Simulation summary

We ran PBE on the (101) surface of CuO [P42/mmc] (5.1 Å film) and found that its γ_surf is 0.46 J/m^2.